With rev-vdW-DF2, we obtain for OH adsorbed on the W(110) surface a shortest O-W distance (adsorbate O, surface W) of 2.13 Å and an intra-adsorbate O–H bond length of 0.97 Å.